{"compound": "Si(110) with a nitrided SiO2 layer", "system": "Si dangling bond (backed by three Si, a centre of the Pb family) near the interface, 0.8 Å into the Si from interface 1", "method": "DFT (r2SCAN)", "remark": "one site in one model; shallow levels aren't counted", "stable charge with the Fermi level at the VBM of Si [e]": 0.00, "stable charge with the Fermi level at the CBM of Si [e]": -1}